First-principles data

According to PBEsol, rhombohedral YInS₃ (space group R3c) has an E_f of -1.32 eV/atom.
According to WC, tetragonal Zr₂AgSi (space group P4/mmm) has an E_f of -0.39 eV/atom.
At the SCAN level, rhombohedral ordered CdS₀.₂Se₀.₈ (space group R3m) (remark: doubtful: it includes the strain energy of another functional's geometry) shows an E_f of -0.70 eV/atom.
At the r2SCAN level, monoclinic ordered Rb₀.₅K₀.₅IO₃ (space group Pm) shows an E_f of -1.04 eV/atom.
At the MS1 level, orthorhombic Fe₆Ni₃SiGe₂ (space group Imm2) (remark: doubtful: it includes the strain energy of another functional's geometry) shows an E_f of -0.29 eV/atom.
According to vdW-DF2, RbK2LuBr6 (space group R3) has an E_f of -2.11 eV/atom.
According to SCAN+rVV10, rhombohedral ordered Ga₂Si₀.₅Ge₁.₅O₇ (space group R-3m) (remark: doubtful: it includes the strain energy of another functional's geometry) has an E_f of -1.97 eV/atom.
According to r2SCAN+rVV10, trigonal Zr₂HfS₂Se₄ (space group P3m1) has an E_f of -1.67 eV/atom.
In the lab, KAlO2 (Pbca) shows a formation enthalpy of -1141 kJ/mol, or -2.956 eV/atom (298 K). According to PBEsol, hexagonal potassium aluminate (space group P6₃/mmc) has an E_f of -2.43 eV/atom.
At the LDA level, rhombohedral MgPSe₃ (space group R-3) shows an E_f of -0.60 eV/atom.
According to rSCAN, tetragonal TaRh₂Cu (space group P4/mmm) (remark: doubtful: it includes the strain energy of another functional's geometry) has an E_f of -0.48 eV/atom.
At the LDA level, BeSnPAs (space group I212121) shows an E_f of -0.20 eV/atom.
At the LAK level, trigonal CoNiCuGa₂ (space group P3m1) shows an E_f of 0.00 eV/atom.
According to PBEsol, SiTe2 (space group I-42d) has an E_f of 0.00 eV/atom.
At the PBEsol level, orthorhombic ScMg₂ (space group Cmcm) shows an E_f of 0.00 eV/atom.
At the PET-OMAD-S (machine-learned potential) level, orthorhombic TiAl₅ (space group Amm2) shows an E_f of -0.14 eV/atom.
At the PBEsol level, cubic AuSnSb (space group F-43m) shows an E_f of -0.07 eV/atom.
At the r2SCAN+D3(BJ) level, orthorhombic AgZnCl₃ (space group Cmc2₁) shows an E_f of -1.09 eV/atom.
According to TM, Cs3TlIn2O6 (space group C2/m) has an E_f of -1.43 eV/atom.
According to SevenNet-l3i5 (machine-learned potential), monoclinic Gd₃RbK₂S₆ (space group C2/m) has an E_f of -1.89 eV/atom.
According to MACE-MPA-0 (machine-learned potential), monoclinic BeHgS₂ (space group Cm) has an E_f of -0.53 eV/atom.
According to r2SCAN, orthorhombic ordered Rb₀.₆Li₀.₄I (space group Immm) has an E_f of -1.69 eV/atom.
At the HSE06 level, tetragonal BaGa₃In (space group I4mm) shows an E_f of -0.45 eV/atom.
When Au3Cu (phase not stated) is measured, the formation enthalpy is -16.1 kJ/mol, or -0.0417 eV/atom (298 K). At the HSE06 level, Au3Cu (space group I4/mmm) shows an E_f of -0.04 eV/atom.
At the r2SCAN level, orthorhombic Ca₂MgSbAs (space group Cmc2₁) shows an E_f of -1.15 eV/atom.
According to PBEsol, cubic Mg₂AgSb (space group Fm-3m) has an E_f of -0.15 eV/atom.
At the SCAN level, tetragonal HfZrCN (space group P4/mmm) (remark: doubtful: it includes the strain energy of another functional's geometry) shows an E_f of -1.57 eV/atom.
At the HSE06 level, tetragonal AgCuZn₂ (space group I4/mmm) (remark: doubtful: it includes the strain energy of another functional's geometry) shows an E_f of -0.05 eV/atom.
According to SevenNet-l3i5 (machine-learned potential), rhombohedral SrSnF₆ (space group R-3) has an E_f of -3.12 eV/atom.
According to r2SCAN, rhombohedral LiCaTeI (space group R3m) has an E_f of -1.53 eV/atom.
At the TM level, orthorhombic ordered NbNiSi₀.₅Ge₀.₅ (space group Imma) shows an E_f of -0.69 eV/atom.
At the PET-MAD-S 1.6 (machine-learned potential) level, Ca2La4Sn2CN (space group I4/mmm) shows an E_f of -0.88 eV/atom.